Computed values

We ran PBEsol on the (10-10) face of BaRh$_2$Sb in R-3m (5.2 Å film) and found that its calculated band gap is 0.00 eV. When Ru$_4$Pt in P6$_3$/mmc is calculated with rMS-RPBEl, the density of states within about 0.2 eV of the Fermi level is 0.940 states/eV per atom. We ran PBEsol on LaPSe in Pnma and found that its volume is 23.9 Å³ per atom. When a (010) surface slab of Nb$_2$C (about 8 Å thick, with Zr for the outermost Nb) is calculated with HISS, the calculated band gap is 0.00 eV. When La$_2$FeGa$_{10}$ in Fmmm is calculated with PBEsol (remark: not the ground state), the density of states within about 0.4 eV of the Fermi level is 0.443 states/eV per atom, the spin polarisation near the Fermi level is -36.73 % and the largest spin moment on one atom is 1.098 μB. We ran MACE-MPA-0 (machine-learned potential) on the point defect $\mathrm{Fe_{Pt}}$ (next to 11 Cu and 1 Pt) in Pt$_3$Cu$_8$ in C2/m (1 in 9) and found that its substitution energy is 0.93 eV. We ran r2SCAN+SOC on a two-dimensional structure of Hf$_2$TaS$_4$Se$_2$ in C2/m (1 layer) and found that its density of states within about 0.2 eV of the Fermi level is 0.338 states/eV per atom. When the point defect $\mathrm{P_{O}}$ in Sc$_3$InO in R-3m (1 in 7) is calculated with r2SCAN, the density of states within about 0.4 eV of the Fermi level is 0.681 states/eV per atom. We ran HSE06+D3(BJ) on a sheet of MoReS3Se in P2/m (1 layer) and found that its calculated band gap is 0.00 eV. We ran HSE06 on the (0 1 0) face of Y$_4$CuIn in P2$_1$/m (13.9 Å film) (remark: doubtful: it includes the strain energy of another functional's geometry) and found that its surface energy is 1.16 J/m². When the point defect $\mathrm{V_{Pd}}^{0}$ (next to 8 Pd and 4 Sb) in Pd$_5$Cu$_2$Sb in C2/m (32-atom cell, from the pure elements) is calculated with PBEsol, the defect formation energy is 0.71 eV. We ran HSE06 on the point defect $\mathrm{Hf_{V}}$ in VZn$_7$ in Fm-3m (1 in 4) and found that its density of states within about 0.4 eV of the Fermi level is 0.270 states/eV per atom. When the point defect $\mathrm{Pb_{Ta}}$ (next to 5 As, 3 P and 3 Ta) in Ta$_3$MoAs$_4$P$_4$ in Cm (1 in 9) is calculated with r2SCAN, the substitution energy is 4.85 eV. We ran r2SCAN on the point defect $\mathrm{V_{Zn}}^{0}$ (site 2 of 3) in BaPtZn$_4$ in Pmma (24-atom cell, from the pure elements) and found that its defect formation energy is 0.55 eV. We ran PBEsol on Ag2SnSe3 in Imm2 and found that its volume is 27.0 Å³ per atom. When the (1 0 0) face of BaCa$_2$Au$_2$ in I4/mmm (7.2 Å film) is calculated with SevenNet-0 (machine-learned potential), the surface energy is 0.29 J/m².